First-principles data

In experiments on RuW (phase not stated), the band gap is 0 eV (a metal, no gap). We ran HISS on RuW (Pm-3m, cubic) and found that its calculated band-gap energy is 0.00 eV.
We ran PET-OMAD-S (machine-learned potential) on AsCd<sub>6</sub>Cs<sub>3</sub>P<sub>5</sub>Rb<sub>3</sub> (P31m, trigonal) (-0.75% uniaxial strain along [1-100]) and found that its E(ε) − E(0) is 0.331 meV atom⁻¹ and its longitudinal stress in uniaxial tension (+) or compression (−) is -0.513 GPa.
When CdS<sub>4</sub>Sn<sub>4</sub>Te (I4/m, tetragonal) is calculated with r²SCAN, the E<sub>f</sub> is -0.40 eV atom⁻¹.
When GaInLa<sub>6</sub>Mn<sub>2</sub>S<sub>14</sub> (P3, trigonal) (spins ferromagnetic) is calculated with r²SCAN, the maximum atom-resolved spin moment is 4.410 μB.
We ran r²SCAN on GaMgNiO<sub>4</sub> (Imma, orthorhombic) and found that its E<sub>f</sub> is -2.04 eV atom⁻¹.
When CGe<sub>3</sub>Hf<sub>2</sub>Si<sub>2</sub> (Cmm2, orthorhombic) is calculated with PET-OMAD-S (machine-learned potential), the E<sub>f</sub> is 0.14 eV atom⁻¹.
We ran PBEsol on Co<sub>4</sub>HfSi<sub>4</sub>V<sub>3</sub> (Pm, monoclinic) and found that its N(E) within ~0.4 eV of E<sub>F</sub> is 0.776 states/eV per atom.
We ran r²SCAN on IrV<sub>5</sub> (Cmmm, orthorhombic) (at 8 GPa) and found that its first-shell Ir bond distance (max.) is 2.582 angstrom and its volumetric strain is -3.151 %.